1. Cu(111) (clean surface), surface Cu atom (bonded to 9 Cu, and to Hf of the adsorbate; 0.1 Å below the adsorbate-free surface's top heavy atom; one of 2 alike) beside intact adsorbed Hf(OMe)4, coverage 1.14 per nm²: RPBE ΔSCF on r2SCAN+rVV10 geometries (remark: its lab check passed, but had no case like this) Cu 2p3/2 XPS peak position on a Fermi-referenced binding-energy scale calibrated with one measured line 932.70 eV, XPS chemical shift of Cu 2p3/2 from the substrate component -0.11 eV